Calculated properties

InNi₂Cu₂Sb [P-4m2], superlattice period 2 + 2 | TASK | average DOS within approximately ±0.4 eV of the Fermi level: 0.607 states/eV per atom
NiPtCoSi₃ [R3m] | PET-OMat-S (machine-learned potential) | K_0: 148 GPa